Computed values

We ran r²SCAN ΔSCF on r²SCAN+rVV10 geometries on a Sr atom (bonded to 10 C, and to 2 O of the surface) of intact adsorbed Sr(C5Me5)2 on low-cristobalite SiO$_2$ (101) facet terminated by single silanols at 4.9/nm² (surface coverage 0.61 nm⁻²) (remark: not checked against measurements; at best metastable, as a reacted form is lower) and found that its core-level Sr 3d5/2 binding-energy shift (relative to Sr bonded to 10 C in gaseous Sr(C5Me5)2) is -0.33 eV, its initial-state part of the Sr 3d5/2 shift (relative to Sr bonded to 10 C in gaseous Sr(C5Me5)2) is 0.16 eV and its final-state (screening) part of the Sr 3d5/2 shift (relative to Sr bonded to 10 C in gaseous Sr(C5Me5)2) is -0.49 eV.